* Al₂BiO₆Sc (#146): GGA-PBE ρ 6.251 g/cc, mean nearest-neighbour distance 1.972 Å, unit-cell edge length a 5.273 Å, c 13.37 Å, average bond length from Bi to its 6 closest atoms 2.397 Å, average bond length from Sc to its 6 closest atoms 2.174 Å
* Ag₂AlF₅ (#123): GGA-PBEsol ρ 5.095 g/cc, mean nearest-neighbour distance 2.015 Å, unit-cell edge length a 5.534 Å, c 3.594 Å, average bond length from Ag to its 10 closest atoms 2.682 Å
* C₂HfIn (#10): GGA-PBEsol ρ 10.14 g/cc, mean nearest-neighbour distance 2.313 Å, unit-cell edge length a 5.658 Å, cell length b 3.364 Å, c 8.193 Å, angle between the a and c axes of the conventional cell 91.23 degrees
* AlGaO3 (R3c): GGA-PBEsol ρ 5.272 g/cc, mean nearest-neighbour distance 1.885 Å, unit-cell edge length a 4.890 Å, c 13.20 Å, average bond length from Ga to its 6 closest atoms 2.005 Å
* CGeSi₈Sn₆ (#38): GGA-PBE ρ 4.395 g/cc, mean nearest-neighbour distance 2.371 Å, unit-cell edge length a 8.104 Å, cell length b 8.252 Å, c 11.54 Å, average bond length from Ge to its 4 closest atoms 2.596 Å
* calcium tungsten oxide (#141): GGA-PBE ρ 5.102 g/cc, mean nearest-neighbour distance 1.896 Å, unit-cell edge length a 7.458 Å, c 6.738 Å, average bond length from W to its 4 closest atoms 1.798 Å; vs lab value: CaWO4 (scheelite, I41/a): density 6.1 g/cm³ (specific gravity)
* CsK3Cl2I2 (I4/mmm): GGA-PBEsol ρ 2.944 g/cc, mean nearest-neighbour distance 3.379 Å, unit-cell edge length a 6.811 Å, c 13.98 Å, average bond length from K to its 6 closest atoms 3.419 Å, average bond length from Cs to its 6 closest atoms 3.490 Å
* KNaBi8O12I2 (Immm): GGA-PBEsol ρ 6.023 g/cc, mean nearest-neighbour distance 2.350 Å, unit-cell edge length a 6.020 Å, cell length b 10.43 Å, c 19.14 Å, average bond length from K to its 12 closest atoms 3.441 Å
* Hf6ZrTiN8 (Fm-3m): GGA-PBE ρ 11.95 g/cc, mean nearest-neighbour distance 2.238 Å, unit-cell edge length a 9.024 Å, average bond length from Zr to its 6 closest atoms 2.304 Å, average bond length from Ti to its 6 closest atoms 2.208 Å
* GeSb₂Se₃SnTe₂ (#8): GGA-PBE ρ 5.648 g/cc, mean nearest-neighbour distance 2.734 Å, unit-cell edge length a 13.42 Å, cell length b 6.032 Å, c 9.463 Å, angle between the a and c axes of the conventional cell 134.6 degrees
* Hf₂Si₈TaZr (#21): GGA-PBE ρ 7.449 g/cc, mean nearest-neighbour distance 2.611 Å, unit-cell edge length a 8.559 Å, cell length b 8.860 Å, c 5.020 Å, average bond length from Zr to its 14 closest atoms 2.965 Å
* Ge₂Mn₃Pd₃Si (#189): DFT-LDA ρ 8.873 g/cc, mean nearest-neighbour distance 2.460 Å, unit-cell edge length a 6.469 Å, c 3.395 Å, average bond length from Ge to its 9 closest atoms 2.549 Å, average bond length from Si to its 9 closest atoms 2.449 Å
* Ag₂F₅Li₃ (#71): GGA-PBE ρ 4.558 g/cc, mean nearest-neighbour distance 2.082 Å, unit-cell edge length a 2.920 Å, cell length b 5.189 Å, c 15.94 Å, average bond length from Li to its 6 closest atoms 2.240 Å
* InO₃Sc (#164): GGA-PBE ρ 5.683 g/cc, mean nearest-neighbour distance 2.142 Å, unit-cell edge length a 3.397 Å, c 24.30 Å, average bond length from In to its 7 closest atoms 2.338 Å
* AsCd₂P₃Sn₂ (#5): r2SCAN meta-GGA ρ 4.993 g/cc, mean nearest-neighbour distance 2.548 Å, unit-cell edge length a 13.13 Å, cell length b 5.969 Å, c 5.999 Å, angle between the a and c axes of the conventional cell 117.0 degrees
* CoNi₃Pd₄ (#166): GGA-PBEsol ρ 10.78 g/cc, mean nearest-neighbour distance 2.591 Å, unit-cell edge length a 5.302 Å, c 12.54 Å, average bond length from Co to its 12 closest atoms 2.621 Å, average bond length from Ni to its 12 closest atoms 2.621 Å
* tetragonal SrZrO3 (I4/mcm): r2SCAN meta-GGA ρ 5.412 g/cc, mean nearest-neighbour distance 2.196 Å, unit-cell edge length a 5.771 Å, c 8.358 Å, average bond length from Zr to its 6 closest atoms 2.093 Å; vs lab value: density 5.3 g/cm³ (tetragonal perovskite, 1173 K, theoretical density), a = 5.85, c = 8.295 Å (tetragonal, high-temperature form, above 900 C)
* Al₂B₃InN₆ (#8): GGA-PBEsol ρ 4.522 g/cc, mean nearest-neighbour distance 1.673 Å, unit-cell edge length a 11.06 Å, cell length b 2.871 Å, c 6.824 Å, angle between the a and c axes of the conventional cell 104.7 degrees
* Al₃O₆Ti (#146): GGA-PBEsol ρ 4.120 g/cc, mean nearest-neighbour distance 1.880 Å, unit-cell edge length a 4.872 Å, c 13.22 Å, average bond length from Al to its 6 closest atoms 1.928 Å, average bond length from Ti to its 6 closest atoms 2.040 Å
* Ni2Pd2Pt2Si3 (Amm2): GGA-PBE ρ 10.78 g/cc, mean nearest-neighbour distance 2.412 Å, unit-cell edge length a 3.415 Å, cell length b 11.29 Å, c 6.428 Å, average bond length from Pd to its 4 closest atoms 2.508 Å
* Al₈CoFe₄Ni₃ (#221): GGA-PBE ρ 5.923 g/cc, mean nearest-neighbour distance 2.473 Å, unit-cell edge length a 5.739 Å, average bond length from Ni to its 8 closest atoms 2.493 Å, average bond length from Co to its 8 closest atoms 2.461 Å
* Gd₂LuO₆Sc (#14): GGA-PBE ρ 7.811 g/cc, mean nearest-neighbour distance 2.160 Å, unit-cell edge length a 5.586 Å, cell length b 5.854 Å, c 9.889 Å, angle between the a and c axes of the conventional cell 124.0 degrees
* In2GaAl3Sb5As (Cm): r2SCAN meta-GGA ρ 4.899 g/cc, mean nearest-neighbour distance 2.630 Å, unit-cell edge length a 14.54 Å, cell length b 4.403 Å, c 12.45 Å, angle between the a and c axes of the conventional cell 115.2 degrees
* In4GaAlN6 (Cm): r2SCAN meta-GGA ρ 6.397 g/cc, mean nearest-neighbour distance 1.998 Å, unit-cell edge length a 5.908 Å, cell length b 10.25 Å, c 5.484 Å, angle between the a and c axes of the conventional cell 90.05 degrees